{"formula": "rock-salt SrO", "sg": "Fm-3m", "case": "-3% biaxial strain in the (001) plane, other dimensions held", "xc": "DFT (PBEsol)", "average nearest-neighbor distance ⟨d_NN⟩ [Å]": 2.485, "minimum first-shell distance around Sr [Å]": 2.485, "longest center-to-vertex distance in the Sr coordination polyhedron [Å]": 2.561}
{"formula": "beta-NaN3", "case": "+3% uniaxial strain along [0001], other dimensions held", "xc": "DFT (PBEsol)", "effective mass of electrons [m_0]": 1.48}
{"formula": "D022 TiAl3", "sg": "I4/mmm", "xc": "r2SCAN meta-GGA", "volume [Å3/atom]": 15.6}
{"formula": "YRh3Al", "sg": "Pm-3m", "xc": "DFT-LDA", "electronic DOS in a window of about ±0.2 eV centered on the Fermi energy [states/eV per atom]": 0.889, "modulus of rigidity (Hill average) [GPa]": 39.88, "E_VRH [GPa]": 109.5, "C11 [GPa]": 321.3, "C12 [GPa]": 54.16, "C44 [GPa]": 12.13}
{"formula": "HfWN", "sg": "P3m1", "xc": "SevenNet-0 (machine-learned potential)", "C44 [GPa]": 75.67, "Poisson's ratio ν_H in the Hill approximation": 0.363, "longitudinal wave velocity of the polycrystalline aggregate [km/s]": 4.817, "aggregate shear-wave velocity V_S [km/s]": 2.231, "Θ_D (elastic) [K]": 312.9}
{"formula": "Ti2CGe MAX phase", "sg": "P63/mmc", "xc": "DFT (PBE)", "remark": "doubtful: it includes the strain energy of another functional's geometry", "formation energy per atom [eV atom⁻¹]": -0.85}
{"formula": "ordered Mg0.5Zn0.5Se", "sg": "R-3m", "case": "+2.25% shear strain between [11-20] and [0001]", "xc": "r2SCAN meta-GGA", "remark": "doubtful", "effective mass of electrons [m_0]": 0.25}
{"formula": "ordered Mo0.5W0.5C", "sg": "Pmm2", "case": "1 + 1 superlattice", "xc": "DFT (PBEsol)", "crystal density [g/cc]": 12.34, "average nearest-neighbor distance ⟨d_NN⟩ [Å]": 2.183, "unit cell dimension a [Å]": 2.818, "unit-cell parameter b [Å]": 2.896, "lattice parameter c [Å]": 5.013, "W–neighbour distance averaged over the 6 closest atoms [Å]": 2.183}
{"formula": "Hf2RuC", "sg": "P63/mmc", "xc": "r2SCAN meta-GGA", "volume [Å3/atom]": 15.1}
{"formula": "NaTlO2", "sg": "R-3m", "xc": "DFT (PBEsol)", "volume [Å3/atom]": 13.4}
{"formula": "BAlP2", "sg": "R3m", "xc": "DFT-LDA", "hole effective mass (harmonic mean over directions) [m_0]": 0.349}
{"formula": "NaNSiO", "sg": "R3m", "xc": "SCAN", "formation energy per atom [eV atom⁻¹]": -0.70}